Computed values

SrHf3As4 in P6_3/mmc, Ti_Hf (site 2 of 2), 1 of 18 replaced | HSE06 | DOS within ~0.4 eV of E_F 0.293 states/eV per atom
TaPd14Cu in P4/mmm, neutral V_Pd (site 3 of 5), simulation box of 32 atoms | r2SCAN+SOC | DOS within ~0.4 eV of E_F 0.971 states/eV per atom
ZrMnPt2 in P4/mmm, neutral Pt_Zr, simulation box of 32 atoms | SOGGA | DOS within ~0.4 eV of E_F 0.578 states/eV per atom | electron spin polarization in an energy window around E_F -65.48 % | total spin magnetic moment of the cell 26.5 μ_B | maximum spin magnetic moment on a single atom 3.378 μ_B
EuIrAl4Si2 in P4/mmm, Mn_Ir, 1 of 4 replaced | PBEsol (remark: doubtful) | DOS within ~0.4 eV of E_F 0.674 states/eV per atom | total spin magnetic moment of the cell 27.78 μ_B
double perovskite NaLaFeWO6 | r2SCAN+rVV10 | DOS within ~0.4 eV of E_F 0.144 states/eV per atom | electron spin polarization in an energy window around E_F -99.88 % | maximum spin magnetic moment on a single atom 3.602 μ_B
TiMo3S2Te6 in P3m1, Se_Te (site 1 of 6), 1 of 24 replaced | LDA | DOS within ~0.4 eV of E_F 0.299 states/eV per atom
Fe2Si in P-3m1, Sb_Si, 25% Sb doping | r2SCAN | DOS within ~0.4 eV of E_F 0.629 states/eV per atom | electron spin polarization in an energy window around E_F -42.13 % | total spin magnetic moment of the cell 16.89 μ_B | maximum spin magnetic moment on a single atom 2.826 μ_B
Sc4TeSe3 in Pmmm, neutral V_Sc (site 3 of 3), simulation box of 32 atoms | PBEsol | DOS within ~0.4 eV of E_F 0.576 states/eV per atom
Au8Cu4Bi in C2/m, Ag substituting for Au (14-fold site), 1 in 16 | PBEsol | DOS within ~0.4 eV of E_F 0.360 states/eV per atom
Ba2IrPtGe in P4/nmm, Ga_Ge, 25% Ga doping | r2SCAN+SOC | DOS within ~0.4 eV of E_F 0.358 states/eV per atom
NbAu2 in P6/mmm, Sb_Nb, 25% Sb doping | HSE06 | DOS within ~0.4 eV of E_F 0.400 states/eV per atom
Ti4Pd in I4/mmm, Ta substituting for Ti (next to 1 Pd and 13 Ti), 1 in 20 | HSE06 | DOS within ~0.4 eV of E_F 0.724 states/eV per atom
delta-Pd2Al3, Lu_Pd, 1 of 12 replaced | rev-vdW-DF2 | DOS within ~0.4 eV of E_F 0.249 states/eV per atom
V5Ga2Si in I4/mcm | HSE06 | DOS within ~0.4 eV of E_F 0.396 states/eV per atom | G_VRH 93.31 GPa | Young's modulus (Voigt–Reuss–Hill average) 240.6 GPa | elastic tensor component C11 373.5 GPa | elastic tensor component C12 80.49 GPa | elastic tensor component C13 125.8 GPa
SrCu3O4 in Pm-3n, In_Cu, 1 of 12 replaced | PBEsol | DOS within ~0.4 eV of E_F 0.374 states/eV per atom
MgGa3 in Pm-3m, neutral Ga_i, simulation box of 32 atoms | HSE06 (remark: doubtful) | DOS within ~0.4 eV of E_F 0.304 states/eV per atom